First-principles data

## Zn4CsP3 (P4/mmm, No. 123)
r2SCAN shifted to the HSE06 gap results
calculated onset above band gap: 1.36 eV
onset of direct absorption at 10 per μm: 3.14 eV
direct absorption at 589 nm: 0.58 per μm
efficiency of an ideal solar cell 0.5 μm thick by direct absorption: 11.3 %

## Mo2PuNaO8 (I-4, No. 82)
DFT-r2SCAN results
bulk over shear modulus: 2.15
longitudinal sound speed: 4.43 km/s
transverse sound speed: 2.37 km/s
mean sound speed: 2.65 km/s
Debye temperature: 334 K
minimum lattice thermal conductivity: 0.91 W/(m K)

## Pd6FeSc (Fm-3m, No. 225)
DFT-r2SCAN results
interband ε2 (0.5 eV): 32
interband ε2 (0.75 eV): 37
interband ε2 (1 eV): 37
interband ε2 (1.25 eV): 35
interband ε2 (1.5 eV): 27
interband ε2 (2 eV): 28

## Pa6BCl15 (Im-3m, No. 229)
r2SCAN+rVV10 results
electron density of states mass: 6.2 m_e
effective density of conduction states at 300 K: 3.9e+20 per cm³
distance to the next conduction band of its spin: 0.00 eV
hole mass: 27 m_e
hole density of states mass: 18 m_e
effective density of valence states at 300 K: 2e+21 per cm³

## Au3Ca2Sb (Fmmm, No. 69)
DFT-r2SCAN results
colour CIELAB (L*): 78
colour CIELAB (a*): -6
colour CIELAB (b*): 11
colour CIELAB (C*): 13

## KCoAu3C6N6 (P312, No. 149)
DFT-r2SCAN results
site moments (Co): 2.62 μB

## KH3F4 (R-3c, No. 167)
DFT-r2SCAN results
field gradient Vzz (K): 1.19 ×10²¹ V/m²
field gradient's asymmetry (K): 0.00
quadrupole coupling size (K): 1.74 MHz
highest NQR line (K): 0.869 MHz
field gradient Vzz (H): 2.52 ×10²¹ V/m²
field gradient's asymmetry (H): 0.01

## GaIn3Sr (I4mm, No. 107)
DFT-r2SCAN results
electrons per atom (filled shells, Ga 4p): 2.5
band centre from the Fermi level (filled shells, Ga 4p): -3.12 eV

## Sc2PdAg (P4/mmm)
DFT-r2SCAN results
bulk modulus: 103 GPa

## Rh5Y (P6/mmm, No. 191)
DFT-r2SCAN results
resistivity times mean free path along worst axis: 8.67 ×10⁻¹⁶ Ω m²

## K2MoO4 (C2/m)
DFT-r2SCAN results
bulk modulus: 33 GPa

## cesium metavanadate (CsVO3) (Pbcm, No. 57)
r2SCAN+SOC results
valence spin splitting: 0.00 meV
valence spin splitting coefficient α: 0.00 eV Å
conduction spin splitting: 0.00 meV
conduction spin splitting coefficient α: 0.00 eV Å